Calculated properties

crystal; symmetry; theory; calculated band-gap energy [eV]
CdNa2O4Zr; P2/c; HSE; 4.33
HgO11Ta4; Ima2; r2SCANh; 4.39
BiV3O6; Pna21; r2SCAN+U+rVV10; 0.98
Mg3VN2Se2; P21/c; r2SCAN+rVV10; 0.00
As2PdS4; Pca21; r2SCAN+rVV10; 0.95
InNi3P5; P4/mbm; r2SCAN+rVV10; 0.00
Hf2SnO5; Pca21; r2SCAN+rVV10; 1.10
NiPdSi; P4/nmm; r²SCAN; 0.00